Q: What does r2SCAN meta-GGA give for a defect pair of Si incorporated on the Zr sublattice and an O vacancy (Si_Zr–V_O) in monoclinic zirconia (charge state +2, on 4-fold and 3-fold coordinated O sites, C1 symmetry)?
A: The mean distance from Si to 4 O neighbours (for the defect's Si) is 1.679 Å and the net spin moment is 0 μB.